First-principles data

Q: What does PBE give for CoAgSi$_{2}$ [Pmn2$_{1}$]?
A: The mean density of states in a window of roughly ±0.2 eV centred on E$_{F}$ is 0.402 states/eV per atom.

Task: estimate the PBE result for CoPd$_{2}$Si$_{6}$ [P$\bar{3}$m1].
Answer: mean density of states in a window of roughly ±0.2 eV centred on E$_{F}$ 0.232 states/eV per atom

Task: estimate the WC result for hexagonal close-packed Ge.
Answer: mean density of states in a window of roughly ±0.2 eV centred on E$_{F}$ 0.423 states/eV per atom

Task: estimate the LDA+SOC result for NbWS$_{2}$Se$_{2}$ [P3m1].
Answer: mean density of states in a window of roughly ±0.2 eV centred on E$_{F}$ 0.467 states/eV per atom

Task: estimate the LDA result for CrMoN$_{2}$ [P$\bar{3}$m1] (biaxially strained by -1.2% in the (0001) plane) (remark: doubtful).
Answer: mean density of states in a window of roughly ±0.2 eV centred on E$_{F}$ 0.622 states/eV per atom, average Fermi velocity 4.745 10⁵ m/s, strain energy per atom 5.901 meV per atom and mean in-plane normal stress in the tension-positive convention -9.497 GPa

Q: What does PBE give for Ba$_{2}$TaSnO$_{6}$ [P4/mmm] (biaxially strained by +3.6% in the (001) plane)?
A: The mean density of states in a window of roughly ±0.2 eV centred on E$_{F}$ is 0.102 states/eV per atom.

Q: What does LDA give for AuGaH4 [Cmmm]?
A: The mean density of states in a window of roughly ±0.2 eV centred on E$_{F}$ is 0.037 states/eV per atom.

Q: What does PBEsol give for PdTe$_{2}$ [P$\bar{3}$m1] (uniaxially strained by -2% along [1$\bar{1}$00])?
A: The mean density of states in a window of roughly ±0.2 eV centred on E$_{F}$ is 0.491 states/eV per atom, the strain energy per atom is 2.111 meV per atom and the axial stress under uniaxial loading (tensile positive) is -1.518 GPa.

Q: What does LDA give for gamma′-Ni$_{4}$N (biaxially strained by +1% in the (110) plane)?
A: The mean density of states in a window of roughly ±0.2 eV centred on E$_{F}$ is 1.556 states/eV per atom, the spin polarization around the Fermi energy is -33.71 %, the maximum site-projected spin moment is 0.566 μB, the strain energy per atom is 1.729 meV per atom and the mean in-plane normal stress in the tension-positive convention is 3.001 GPa.

Q: What does SCAN give for Ge$_{2}$Si$_{3}$C$_{3}$Sn$_{2}$ [P3m1]?
A: The mean density of states in a window of roughly ±0.2 eV centred on E$_{F}$ is 0.194 states/eV per atom.

Q: What does LDA give for ordered CdS$_{0.5}$Se$_{0.5}$ [R$\bar{3}$m] (pressurized to 2 GPa) (remark: doubtful)?
A: The mean density of states in a window of roughly ±0.2 eV centred on E$_{F}$ is 0.166 states/eV per atom.

Task: estimate the WC result for SrCoNO$_{2}$ [P4/mmm] (uniaxially strained by +2.4% along [110]).
Answer: mean density of states in a window of roughly ±0.2 eV centred on E$_{F}$ 0.706 states/eV per atom and maximum site-projected spin moment 0.486 μB

Q: What does PBEsol give for L21 ZrCo$_{2}$Sn?
A: The mean density of states in a window of roughly ±0.2 eV centred on E$_{F}$ is 0.327 states/eV per atom, the average Fermi velocity is 3.410 10⁵ m/s, the spin polarization around the Fermi energy is 43.14 %, the polycrystalline shear modulus in the Voigt-Reuss-Hill approximation is 82.68 GPa, the modulus of elasticity (Hill average) is 214.0 GPa and the C$_{11}$ is 262.0 GPa.

Task: estimate the r2SCAN result for CoPtSi$_{2}$ [Pmc2$_{1}$] (+1.12% shear deformation between [100] and [010]).
Answer: mean density of states in a window of roughly ±0.2 eV centred on E$_{F}$ 0.195 states/eV per atom, strain energy per atom 0.680 meV per atom and shear component of the stress tensor 1.472 GPa

Q: What does PBE give for Ni$_{3}$Sn$_{4}$ [C2/m]?
A: The mean density of states in a window of roughly ±0.2 eV centred on E$_{F}$ is 0.396 states/eV per atom.

Task: estimate the PBE result for SrPtIn$_{2}$ [Cmcm].
Answer: mean density of states in a window of roughly ±0.2 eV centred on E$_{F}$ 0.440 states/eV per atom